## Ba6Zn2AgIn3 (#71)
DFT (r2SCAN) results
volume: 36.7 Å³/atom

## La2FeIr4Si3 (#115)
PET-OMat-S (machine-learned potential) results
remark: not the ground state
elastic constant C44: 68.99 GPa
Poisson's ratio (Hill average): 0.319
longitudinal speed of sound in a polycrystal: 4.585 km/s
transverse speed of sound in a polycrystal: 2.366 km/s
elastic Debye temperature: 302.4 K